DFT results

According to PBEsol, ZnCd3As8 in C222 (remark: doubtful: the gap is so narrow that the bands may be inverted) has a hole conductivity effective mass (directional harmonic mean) of 0.177 m0.
According to rev-vdW-DF2, an atomically thin sheet of hexagonal molybdenum(IV) telluride (1 layer) (remark: doubtful: two programs disagree under rev-vdW-DF2) has a hole conductivity effective mass (directional harmonic mean) of 0.689 m0.
At the PBEsol level, Sr3SnHf2O9 in #65 (remark: doubtful) shows a hole conductivity effective mass (directional harmonic mean) of 1.152 m0.
According to r2SCAN, Hf3Si3N8 in #146 has a hole conductivity effective mass (directional harmonic mean) of 1.601 m0.